Q: What does HSE give for Cl on C's site next to interstitial H in 4H-SiC in P63mc (on the quasi-cubic site of C, net spin 1 μB at charge +1 and 0 μB at charge 0, in a metastable form at charge 0) (remark: depends on the cell's size; such values missed their lab check)?
A: The emission width at 0 K (hole capture at charge 0) is 0.46 eV.

Q: What does rev-vdW-DF2 give for an ordered monolayer of the carboxylic acid C13H23F3O2 (R-COOH → RCOO* + ½ H2, R = 12,12,12-trifluorododecyl) on (111) face of bare aluminum (2-molecule cell, 4.15 molecules/nm²) (remark: not checked against measurements; a thicker slab binds a little more weakly)?
A: The reaction energy per molecule (from the uncoated surface and the gas, negative if favourable) is -2.76 eV and the reaction energy per area (from the uncoated surface and the gas, negative if favourable) is -11.4 eV/nm².

Task: estimate the r²SCAN result for an O atom (bonded to 1 Ga and 3 Zn; 2.50 Å from the defect) at interstitial H (charge -1; as a hydroxyl; nearest metals Zn at 2.6 Å, Zn at 2.6 Å, In at 2.6 Å, In at 2.6 Å and Ga at 2.7 Å) in amorphous InGaZnO_x (In/Ga/Zn molar ratio 5/1/3) (remark: such values missed their lab check; a learned potential made the glass; metals trap two of the electrons, and in HSE06 such forms are almost never as stable as charge +1; includes a lasting rearrangement of the glass).
Answer: quadrupole coupling C_Q of ¹⁷O 3.23 MHz and field-gradient asymmetry η 0.49

Q: What does r2SCAN+rVV10 give for one Ca atom on substrate-free monolayer 1H-MoTe2 with an isolated O_Te point defect in the top Te sublayer (remark: this method missed its lab check)?
A: The binding energy (at its deepest site, against the free atom, positive if bound) is 3.06 eV, the energy relative to the free atom (at the transition state for passing through) is 0.45 eV, the energy relative to bulk Ca (at its deepest site) is -0.83 eV, the energy relative to bulk Ca (at the transition state for passing through) is 2.68 eV, the energy relative to an adatom on the pristine sheet (at its deepest site) is -1.67 eV and the energy relative to an adatom on the pristine sheet (at the transition state for passing through) is 1.84 eV.

Task: estimate the r2SCAN + one-dimensional multiphonon theory with HSE06 coupling result for a titanium substitutional on aluminum in AlN (aluminum nitride) (M_tot = 0 μ_B at q = +1, M_tot = 1 μ_B at q = 0) (remark: from an extrapolated curve; other routes probably dominate; such values missed their lab check badly, and real capture can be far faster).
Answer: direct multiphonon capture cross-section at 300 K (electron capture at charge +1) 5.1e-18 cm²

Q: What does HSE06 on r2SCAN geometries give for an O atom (bonded to 3 Ga; 3.22 Å from the defect) at an O vacancy (charge +2; the missing O was bonded to 2 In and 1 Ga; nearest metals In at 2.1 Å, In at 2.7 Å, Ga at 3.0 Å, Ga at 3.0 Å and Ga at 3.2 Å) in a-InGaO (In:Ga = 1:1) (remark: such values missed their lab check; a learned potential made the glass; includes a lasting rearrangement of the glass)?
A: The quadrupole coupling C_Q of ¹⁷O is 6.43 MHz.

Q: What does ωB97M-V/SMD//B3LYP-D4 give for the aqueous cleavage of the B-O bond of B(OH)2-OSi(OH)3 (a cluster model of borosilicate glass) by OH⁻ (4 further explicit waters, etchant at 1 mol/L, associative path) (remark: this method missed its lab check)?
A: The Gibbs energy barrier at 25 °C (largest rise from the reactants or any minimum reached first) is 40.8 kJ/mol and the log10 of the Eyring rate per bond in s⁻¹ (25 °C, 1 mol/L of etchant) is 5.7.

Q: What does a collision-limit estimate on CCSD(T)//PBE0-D3(BJ) give for the gas-phase reaction Al(SiH3)3 → Al(SiH3)2 + SiH3 (remark: not checked against measurements)?
A: The log10 of an upper bound on the high-pressure rate constant in s⁻¹ (200 °C) is -12.7, the log10 of an upper bound on the high-pressure rate constant in s⁻¹ (300 °C) is -7.3 and the log10 of an upper bound on the high-pressure rate constant in s⁻¹ (400 °C) is -3.5.

Task: estimate the r2SCAN molecular dynamics result for a recoiling N atom in Si2N2O (sinoite structure, axes c < b < a, bonded to 3 Si, 200-atom cell at 0 K, kicked along [-0.36 -1 0.1], 69° from pointing at a bonded neighbour, on a line that passes 0.2 Å from the O atom 4.1 Å ahead) (remark: this method missed its lab check in oxides).
Answer: threshold displacement energy (for any lasting damage) 16.4 eV and threshold displacement energy (for a Frenkel pair, not necessarily of the struck atom) 16.4 eV

Task: estimate the HSE06 on r2SCAN+rVV10 geometries result for polar orthorhombic (Pca21) ZrO2 with In on 6.25% of the cation sites and compensating vacancies on 1.56% of the O sites ((001) film under -2% biaxial strain, one quasirandom Zr30In2O63 supercell, lowest of the unconstrained polarization-reversal paths found, 32 f.u. reversed) (remark: not checked against measurements).
Answer: switching barrier 27.3 meV per formula unit

Q: What does PBEsol ΔSCF on r2SCAN+rVV10 geometries give for a Si atom (in Cl2HSi; bonded to H and 2 Cl, and to O of the surface) of reacted SiHCl3 (split into Cl2HSi (on Cu and O) and Cl (on Cu)) on bare Cu2O(111) (coverage 0.81 per nm²) (remark: its lab check passed, but had no case like this; another termination may be more stable; the surface is metastable, as it has a lower form; includes a rearrangement of the slab; other products may be lower; less sure, as electrons probably drifted into a level that the hole pulls down)?
A: The core-level Si 2p3/2 binding energy (from the vacuum level of the adsorbate-free surface, calibrated to one measured line) is 107.88 eV.

Task: estimate the GGA-PBEsol result for the band of the symmetric C-H stretch of CH3 bonded to Si (3 modes per cell) at the reacting site after the step O-H* + SiMe3(NMe2) → O-SiMe3* + HNMe2 on hydroxylated (001)-oriented monoclinic ZrO2 surface with 7.5 × 10¹⁴ bridging OH/cm² (cell area 1.1 nm²) (remark: not checked against measurements; the product may have lower forms).
Answer: infrared intensity (per cell, field normal to the surface) 1.2 km/mol

Q: What does r2SCAN molecular dynamics give for the recoil ejection of S from the surface of monolayer of MoS2, then modified (added O: 5.7 per nm²) (kick along the outward normal to the S atom, which has 2 S-Mo and 1 S-S bonds to the surface and lies 4.55 Å below the highest atom, 1.40 nm² cell at 0 K, one trajectory after a recoil of 6.802 eV)?
A: The force pulling the S back (at 96.85 fs) is 0.10 eV/Å, the force pulling the S back (at 117.7 fs) is 0.08 eV/Å and the force pulling the S back (at 138.7 fs) is 0.05 eV/Å.

Q: What does r2SCAN+rVV10 give for the reaction La-O-H* + SiH(NMe2)3 → La-O-SiH(NMe2)2* + HNMe2 (next cycle's ligand exchange; following O-H* + LaCp3 → O-La(C5H5)2* + CpH and then O-La(C5H5)2* + H2O → O-La(C5H5)(OH)* + CpH and then O-La(C5H5)(OH)* + H2O → O-La(OH)2* + CpH; the grafted La is bonded to two O and two OH of the surface) on α-cristobalite SiO2(101) with a single-silanol density of 4.9 nm⁻² (1.63 nm² supercell) (remark: this method missed its lab check on barriers; a higher saddle may lie on the way; the by-product is still bonded; the reference surface relaxed to a lower form; the starting fragment isn't quite the equation's)?
A: The reverse barrier (from the adsorbed products) is 0.70 eV and the overall barrier (largest rise from any state to a later one, desorption included) is 0.67 eV.

Q: What does r²SCAN give for a niobium substitutional on gallium in GaAs (gallium arsenide) (q = +1, 1 unpaired spin)?
A: The distance from Nb to As (the 4 nearest As) is 2.51 Å.

Q: What does transition-state theory on HSE06-D3(BJ)//r2SCAN+rVV10 give for the etch step (*Si)2SiI2 + HI(g) → (*Si)SiI3 + *SiH (HI breaking the Si-Si back bond; once the site has reacted with 1 HI) on H-terminated Si(100)-(2×1) (one H per dimer atom) (1.18 nm² surface cell) (remark: r2SCAN+rVV10 missed its lab check on barriers)?
A: The log10 of the rate of crossing the barrier in s⁻¹ (from the gas at 1 Torr, per free site, 25 °C) is -14.7, the log10 of the rate of crossing the barrier in s⁻¹ (from the gas at 1 Torr, per free site, 250 °C) is -7.2, the log10 of the rate of crossing the barrier in s⁻¹ (from the gas at 1 Torr, per free site, 600 °C) is -3.0, the log10 of the rate constant of crossing the barrier in s⁻¹ (from the adsorbed state, 25 °C) is -9.7, the log10 of the rate constant of crossing the barrier in s⁻¹ (from the adsorbed state, 250 °C) is -0.3 and the log10 of the rate constant of crossing the barrier in s⁻¹ (from the adsorbed state, 600 °C) is 4.7.

Q: What does r2SCAN+rVV10 give for a lone In adatom on pristine Ge(100) (asymmetric dimers, p(2×2) periodicity) (remark: may depend on the cell and k-mesh)?
A: The distance to the nearest Ge atom (at its lowest site) is 2.81 Å, the height above the clean surface's outermost atom (at its lowest site) is 1.34 Å, the Bader charge (at its lowest site) is 0.43 e and the magnitude of its Hirshfeld spin moment (at its lowest site) is 0.00 μB.

Q: What does r2SCAN+rVV10//rev-vdW-DF2 give for Ni(acac)2 adsorbed on Al/Ni-terminated NiAl(110) precovered with 3.0 C2H5 per nm² (1.64 nm² cell, acac: acetylacetonate) (remark: the same calculation in rev-vdW-DF2 missed its lab check on clean surfaces)?
A: The adsorption energy (negative if bound) is -2.31 eV and the change in adsorption energy from the clean surface (positive if weaker) is 0.04 eV.

Task: estimate the rev-vdW-DF2 result for the reaction CH2OH* → CH2* + OH* on Co/Si-terminated CoSi2(110) (remark: not checked against measurements).
Answer: reaction energy (each species adsorbed separately) -1.44 eV

Q: What does RPBE//r2SCAN+rVV10 give for the ligand transfer F* + AlCl3 → Cl* + AlFCl2, which hands Cl to a top Hf atom (originally bonded to 6 F) on (100) surface of HfF4 (1.52 nm² surface cell) (remark: r2SCAN+rVV10 missed its lab check on barriers)?
A: The activation barrier (from the adsorbed state) is 0.34 eV, the transition-state energy (relative to the separated reactants) is -0.05 eV and the reverse barrier (from the adsorbed products) is 0.20 eV.

Q: What does RPBE//rev-vdW-DF2 give for CH3OH(ads) on Rh(111) (1.9 CH3C5H4/nm² preadsorbed) (surface cell area 1.57 nm²) (remark: the same calculation in rev-vdW-DF2 missed its lab check on clean surfaces; the clean surface's cell may differ in width; it binds differently on the clean surface)?
A: The change in adsorption energy from the clean surface (positive if weaker) is 0.13 eV.

Task: estimate the r2SCAN molecular dynamics result for the recoil ejection of H from the surface of reconstructed OH-terminated a-InGaZnO4 surface (PKA: outermost H with 1 H–O bond to the surface, E_PKA = 6.049 eV, direction: outward normal, cell: 1.16 nm², temperature: 0 K, one trajectory) (remark: a learned potential made the glass).
Answer: magnetic moment within the H's atomic spheres (at 1.67 fs) 0.00 μB, magnetic moment within the H's atomic spheres (at 3.85 fs) 0.00 μB, magnetic moment within the H's atomic spheres (at 7.53 fs) 0.31 μB and magnetic moment within the H's atomic spheres (at 15.1 fs) 0.38 μB

Task: estimate the HISS result for interstitial oxygen near the interface between amorphous HfO2 and the underlying amorphous In2O3 (amorphous In2O3 layer, 6.9 Å away from interface 1, bonded to 2 oxygen when the charge is +2 and to 4 indium when it is -2) (remark: one site in one model; its depth differs with its charge; the same calculation in HSE06 missed its lab check).
Answer: effective correlation energy U (charge +1) -0.37 eV, effective correlation energy U (charge 0) 1.71 eV and effective correlation energy U (charge -1) -1.69 eV

Task: estimate the rev-vdW-DF2 result for the surface reaction N2H4(ads) → 2 NH2(ads) on Ru(0001) with C2H5 preadsorbed at a coverage of 5.9 nm⁻² (surface cell area 1.02 nm²) (remark: not checked against measurements).
Answer: reaction energy (each species adsorbed separately) -1.45 eV